First-principles data

Calculations on the reaction [C6H5N]H* + Ru(EtCp)2 → [C6H5N]Ru(EtCp)* + EtCpH (Ru(EtCp)2 = bis(ethylcyclopentadienyl)ruthenium) at a full inhibitor layer of aniline (bound by aniline → C6H6N* + ½ H2; 3.5 per nm²) on W(110)-(2×1)-O (0.5 ML, threefold hollow sites) (in-plane cell area 1.70 nm², pressure of the gas 10 Pa) with transition-state theory on rev-vdW-DF2//r2SCAN+rVV10 (remark: not checked against measurements; from a constrained structure, not a true saddle; with estimated vibrations) yield a log10 of the rate constant of the reaction from the adsorbed state in s⁻¹ (250 °C) of -40.0. Calculations on the reaction Hf(NMe2)4 → C8H23HfN4* + H* (by C-H scission; Hf(NMe2)4 = tetrakis(dimethylamido)hafnium) at a full inhibitor layer of butylphosphonic acid (bound by BuPO3H2 → PC4H10O3* + ½ H2; 5.4 per nm²), less one molecule per cell, on bare cobalt(0001) (in-plane cell area 1.47 nm², pressure of the gas 10 Pa) with transition-state theory on rev-vdW-DF2//r2SCAN+rVV10 (remark: not checked against measurements; from a constrained structure, not a true saddle; with estimated vibrations) yield a log10 of the rate constant of the reaction from the adsorbed state in s⁻¹ (250 °C) of -33.0. Calculations on the reaction Hf(MeCp)2Me(OMe) → Hf(MeCp)2(OMe)* + Me* (Hf(MeCp)2Me(OMe) = methoxo(methyl)bis(methylcyclopentadienyl)hafnium) on clean, unfunctionalized surface of amorphous HfO2 (lateral cell area: 1.19 nm²) with ωB97M-V//r2SCAN+rVV10 (remark: not checked against measurements; one patch of a glass that a learned potential made) yield a reaction energy (from the separated reactants to the adsorbed products) of -3.12 eV. Calculations on the reaction MoCl5 → MoCl4* + Cl* at a full inhibitor layer of butanethiol (bound by BuSH → C4H9S* + ½ H2; 5.4 per nm²) on bare platinum(111) (in-plane cell area 1.67 nm², pressure of the gas 10 Pa) with transition-state theory on optB88-vdW//r2SCAN+rVV10 (remark: not checked against measurements; an unconfirmed saddle; each molecule is taken to wait as the bound ion; includes a rearrangement of the surface; the adsorbed precursor is ionized, so this holds only at about one per cell; the inhibitors move aside, over an unknown barrier; the product can fall back, so it assumes a further step that takes 1 s; with estimated vibrations) yield a log10 of the net rate per site in s⁻¹, ignoring competing reactions (250 °C) of -26.8, a log10 of the net rate per site in s⁻¹, ignoring competing reactions (400 °C) of -23.8 and a log10 of the net rate per site in s⁻¹, ignoring competing reactions (550 °C) of -21.9.